Computed values

Task: estimate the HSE06 hybrid DFT result for Au incorporated on the Pb sublattice (site 3 of 3) in tetragonal O9Pb3Ti2Zr [P4mm] (1 of 6 replaced).
Answer: computed gap between filled and empty levels 1.833 eV, net spin moment of the cell 1 μB and largest spin moment on one atom 0.511 μB

Task: estimate the DFT-LDA result for a neutral C vacancy in C [Fmmm] (24-atom cell) (remark: doubtful: the moment doesn't fit the electron count, so bands are partly filled on this k-mesh).
Answer: computed gap between filled and empty levels 0.000 eV

Task: estimate the HSE06 hybrid DFT result for C incorporated on the N sublattice (site 2 of 4) in triclinic Ge2N4O2SiTi [P1] (x_C = 25%).
Answer: computed gap between filled and empty levels 2.373 eV, net spin moment of the cell 1 μB and largest spin moment on one atom 0.388 μB

Task: estimate the GGA-PBEsol result for Cd incorporated on the Bi sublattice (site 2 of 2) in rhombohedral Bi2FeO6Sc [R3] (1 of 6 replaced) (remark: doubtful: the moment doesn't fit the electron count, so bands are partly filled on this k-mesh).
Answer: computed gap between filled and empty levels 0.000 eV

Task: estimate the GGA-PBEsol result for Si substituting for Sb in In2Al2As3Sb [R3m] (1 in 4) (remark: doubtful: the moment doesn't fit the electron count, so bands are partly filled on this k-mesh).
Answer: computed gap between filled and empty levels 0.000 eV

Q: What does RPBE give for Sb incorporated on the Ge sublattice (site 1 of 6) in trigonal Ge6SiSn5 [P3m1] (x_Sb = 16.7%)?
A: The computed gap between filled and empty levels is 0.000 eV.

Task: estimate the r2SCANh result for a neutral H interstitial in tetragonal CaMo2O8Pb [I-4] (24-atom host supercell).
Answer: computed gap between filled and empty levels 1.792 eV, net spin moment of the cell 1 μB and largest spin moment on one atom 0.427 μB

Q: What does GGA-PBE give for a neutral Zn-on-Te antisite defect (site 1 of 2) in hexagonal TeZn [P63mc] (32-atom host supercell)?
A: The computed gap between filled and empty levels is 0.000 eV.

Task: estimate the DFT-LDA result for TlGaSSe [P-6m2].
Answer: computed gap between filled and empty levels 0.000 eV

Q: What does HSE06 hybrid DFT give for N incorporated on the S sublattice (site 3 of 3) in monoclinic Al2S3 [Cc] (1 of 18 replaced)?
A: The computed gap between filled and empty levels is 1.861 eV, the net spin moment of the cell is 1 μB and the largest spin moment on one atom is 0.567 μB.

Task: estimate the GGA-PBEsol result for a neutral Li interstitial in trigonal LaO3Y [P3m1] (30-atom host supercell).
Answer: computed gap between filled and empty levels 0.000 eV

Q: What does HSE06 hybrid DFT give for a neutral Sb-on-Al antisite (next to 2 P and 2 Sb) in Al4P3Sb [Amm2] (32-atom cell)?
A: The computed gap between filled and empty levels is 0.000 eV.

Q: What does GGA-PBEsol give for a neutral P-site vacancy (site 5 of 8) in monoclinic AlGaIn2P4 [Cm] (32-atom host supercell)?
A: The computed gap between filled and empty levels is 0.000 eV.

Q: What does GGA-PBEsol give for Sr incorporated on the Y sublattice in rhombohedral Bi2GdPt2Y [R3m] (1 of 4 replaced)?
A: The computed gap between filled and empty levels is 0.000 eV.

Q: What does HSEsol give for a neutral Sn-site vacancy in tetragonal P2SnZn [P-4m2] (32-atom host supercell)?
A: The computed gap between filled and empty levels is 0.000 eV and the largest spin moment on one atom is 0.238 μB.

Q: What does GGA-PBE give for N incorporated on the O sublattice (next to 2 Mg and 2 Zn) in orthorhombic ordered Mg0.25Zn0.75O [Pmm2] (x_N = 12.5%)?
A: The computed gap between filled and empty levels is 0.000 eV.

Q: What does PBE0 give for a neutral H interstitial in monoclinic Cu3In2O6Sc [C2/m] (36-atom host supercell)?
A: The computed gap between filled and empty levels is 2.340 eV, the net spin moment of the cell is 1 μB and the largest spin moment on one atom is 0.235 μB.

Task: estimate the DFT-LDA result for Bi substituting for Se (site 5 of 7) in Hf4SSe7 [P1] (1 in 14) (remark: doubtful: the moment doesn't fit the electron count, so bands are partly filled on this k-mesh).
Answer: computed gap between filled and empty levels 0.000 eV

Task: estimate the GGA-PBEsol result for a neutral S-site vacancy (site 2 of 3) in rhombohedral ordered GeS1.75Se0.25 [R3m] (24-atom host supercell).
Answer: computed gap between filled and empty levels 0.000 eV

Q: What does RPBE give for B incorporated on the Si sublattice (site 2 of 3) in monoclinic Ge3Si2Sn [Cm] (1 of 12 replaced)?
A: The computed gap between filled and empty levels is 0.000 eV.

Task: estimate the mBJ result for a neutral Cu interstitial in tetragonal scheelite IKO4 (24-atom host supercell).
Answer: computed gap between filled and empty levels 1.955 eV

Task: estimate the rev-vdW-DF2 result for a neutral W-on-Te antisite defect (site 1 of 4) in trigonal MoSSeTe2W [P3m1] (36-atom host supercell) (remark: doubtful: the moment doesn't fit the electron count, so bands are partly filled on this k-mesh).
Answer: computed gap between filled and empty levels 0.000 eV

Q: What does GGA-PBEsol give for a neutral Si vacancy (site 3 of 7) in GeSi7 [P1] (32-atom cell)?
A: The computed gap between filled and empty levels is 0.000 eV.

Q: What does HSE06 hybrid DFT give for trigonal ordered Sn0.25Si0.25Ge0.5 [P3m1] (remark: doubtful: the step to a band edge, which was taken from another method's bands, may not hold here)?
A: The computed gap between filled and empty levels is 0.000 eV.

Task: estimate the GGA-PBEsol result for a neutral In-site vacancy (site 2 of 2) in monoclinic Al2GaIn2P5 [Cm] (30-atom host supercell).
Answer: computed gap between filled and empty levels 0.000 eV

Task: estimate the GGA-PBEsol result for neutral interstitial Sb in monoclinic ordered AlAs0.75Sb0.25 [Cm] (biaxial ε∥ = +1.2%, (10-10) plane in the ordered lattice's basis, cell size 32 atoms).
Answer: computed gap between filled and empty levels 0.000 eV

Task: estimate the HSE06@PBE result for a neutral Si-site vacancy (site 2 of 2) in monoclinic ordered Sn0.25Si0.75O2 [C2] (24-atom host supercell).
Answer: computed gap between filled and empty levels 2.085 eV, net spin moment of the cell 4 μB and largest spin moment on one atom 0.557 μB

Q: What does vdW-DF-C09 give for a neutral H interstitial in monoclinic ordered SrIn0.5Al3.5 [C2] (30-atom host supercell)?
A: The computed gap between filled and empty levels is 0.000 eV.

Task: estimate the vdW-DF-cx result for a neutral Hg-on-Cd antisite defect in orthorhombic CdHg3SeTe3 [Pmm2] (32-atom host supercell).
Answer: computed gap between filled and empty levels 0.000 eV

Q: What does MS2 give for In incorporated on the Zn sublattice (site 1 of 2) in 4H-SZn (x_In = 25%)?
A: The computed gap between filled and empty levels is 0.000 eV.

Q: What does DFT-LDA give for a neutral N-site vacancy (next to 2 Sc and 4 Y) in triclinic N2ScY [P-1] (24-atom host supercell)?
A: The computed gap between filled and empty levels is 0.000 eV.

Q: What does vdW-DF-cx give for a neutral Al-on-As antisite defect in tetragonal ordered AlAs0.5P0.5 [P-4m2] (32-atom host supercell) (remark: doubtful: the moment doesn't fit the electron count, so bands are partly filled on this k-mesh)?
A: The computed gap between filled and empty levels is 0.000 eV.